{"compound": "bare anatase TiO2(101)", "system": "surface Ti atom (bonded to 5 O, and to C of the adsorbate; 0.7 Å below the adsorbate-free surface's top heavy atom) beside intact adsorbed AlMe3, coverage 0.86 per nm²", "method": "r2SCAN ΔSCF on r2SCAN+rVV10 geometries", "remark": "its lab check passed, but had no case like this; its calibration, in a metal, may not carry over; less sure, as electrons probably drifted into a level that the hole pulls down; less sure for a transition metal in a compound", "Ti 2p3/2 BE (vs. E_vac of the adsorbate-free surface, one-point calibration to experiment) [eV]": 463.23}